DFT results

[PBEsol+D3(BJ)] SbGa2AlP4 in P-4m2: E_f = -0.1 eV per atom
[MACE-MPA-0 (machine-learned potential)] ordered Cd0.5Zn0.5Se0.5S0.5 in No. 25, -3% (001) biaxial strain: atomic volume = 24 Å^3/atom